Computed values

| Crystal | Space group | Functional | Result |
|---|---|---|---|
| La2NiRhO6 | C2/m, No. 12 | r²SCAN+U | mean Bader basin volume (La) 17.6 Å³; mean Bader basin volume (Ni) 8.2 Å³; mean Bader basin volume (Rh) 10.5 Å³; mean Bader basin volume (O) 11.4 Å³ |
| Ho2RhGe2 | C2/m, No. 12 | DFT (r2SCAN) | mean Bader basin volume (Ho) 16.7 Å³; mean Bader basin volume (Rh) 22.0 Å³; mean Bader basin volume (Ge) 22.7 Å³ |